DFT results

At the HSE06 level, Tl4BiPa3O12 (thallium bismuth protactinium oxide) [Im-3m, no. 229] shows a calculated band gap with spin-orbit coupling of 1.77 eV.
At the r2SCAN+SOC level, rock-salt aluminium nitride shows a valence split off energy of 0.024 eV, a valence spin splitting of 0.00 meV, a valence spin splitting coefficient α of 0.00 eV Å, a conduction spin splitting of 0.00 meV and a conduction spin splitting coefficient α of 0.00 eV Å.